DFT results

formula, system, method, remark, segregation energy from its most stable site in bulk Cu (negative if bound) (most stable site) [eV]
Ag-decorated Σ7(321)/[-111] STGB in fcc-Cu, segregant areal density 1.05 nm^-2, r²SCAN, this method missed its lab check, -0.56